DFT results

When the (11-20) surface of AgSbTe2 (R-3m) (8.7 Å film) is calculated with DFT-PBE, the average nearest-neighbor distance ⟨d_NN⟩ is 2.786 angstrom, the geometric slab thickness excluding atomic radii is 7.118 angstrom and the shortest interatomic distance is 2.717 angstrom. When neutral Ca(Mg) (12-fold site) in C14 CaMg₂ (calculated in a cell of 36 atoms) is calculated with DFT-PBEsol, the average DOS within approximately ±0.4 eV of the Fermi level is 0.692 states/eV per atom. When Co₂Ni₂As₃P (Pmm2) is calculated with LAK (remark: doubtful: it includes the strain energy of another functional's geometry), the ΔH_mix relative to CoNiAs₂ (Pmma) and CoNiP₂ (Pmma) is 9.911 meV per atom. When W2S5O (I4/mmm) is calculated with DFT (LDA), the enthalpy of formation is -0.60 eV atom⁻¹.